DFT results

Crystal & Case & Method & Remark & Result \\
\hline
As dangling bond (backed by one Al, one Ga and one In) with added NH2 near the interface of Al2O3 on As-terminated In0.5Ga0.5As(001) & interface 2: In$_{0.5}$Ga$_{0.5}$As(001)/Al$_{2}$O$_{3}$, lower In$_{0.5}$Ga$_{0.5}$As face, As termination, 0.8 Å into In$_{0.5}$Ga$_{0.5}$As & HSE06 & one site in one model; the site was built around H, so may be tight; a lower structure may be missing; the passivant also bonds to other atoms; not checked against measurements & E$_{bind}$ (> 0 for bound) with respect to free NH$_{2}$•, E$_{F}$ at CBM(In$_{0.5}$Ga$_{0.5}$As) 2.66 eV \\
the reaction CH3CH2OH* → CH2CH2OH* + H* on Ru(0001) precovered with 4.9 C2H5 per nm² & 1.02 nm² cell & RPBE//rev-vdW-DF2 & the layer has a lower arrangement that the search missed; the search may have missed a lower arrangement of the layer; the reactant is unbound in this method, so this means little & transition-state energy relative to the adsorbed reactant 1.46 eV \\
the reaction Si3H8* → SiH3SiH2* + SiH3* on Si-terminated MnP-type RhSi(011) (axes b < a < c) precovered with 4.4 PF3 per nm² & 1.58 nm² cell & harmonic transition-state theory on optB88-vdW//rev-vdW-DF2 & the same calculation in rev-vdW-DF2 missed its lab check on clean surfaces' barriers; an adsorbed state may be short-lived; only an estimate, as no saddle converged & log10 of the reverse rate coefficient in s⁻¹ per surface site at 300 °C, for unit coverages of the reacting species 5.7 \\
β-phase Ga$_{2}$O$_{3}$(010) surface after hydroxylation, with areal densities of 5.8 nm⁻² for terminal OH and 5.8 nm⁻² for bridging OH & reaction O-GaCl2* + H2O → O-GaCl(OH)* + HCl (co-reactant's ligand exchange; following O-H* + GaCl3 → O-GaCl2* + HCl; the grafted Ga is bonded to one O and two OH of the surface), slab model with a 1.37 nm² lateral cell & r²SCAN+rVV10 & this method missed its lab check on barriers; the barrier may be largely the molecule's release from another site; the saddle may be that of another motion & activation barrier relative to the adsorbed state 1.27 eV; saddle-point energy relative to the separated reactants 0.32 eV; reverse activation barrier measured from the adsorbed final state 0.54 eV \\